Within r2SCAN+rVV10, an N atom (in a molecule with no bond to the surface; bonded to 2 C and Si; accepting an H bond from O) of intact adsorbed SiMe3(NEt2) on hydroxylated α-cristobalite SiO2(101) (single silanols, 4.9 OH/nm²) (surface coverage 0.61 nm⁻²) is found to have a N–C bond length of 1.48 Å, a N–Si bond length of 1.78 Å, a H-bond distance as acceptor, measured to the H on the donor O of 1.61 Å and a z coordinate relative to the highest non-hydrogen atom of the slab without adsorbate of 2.0 Å.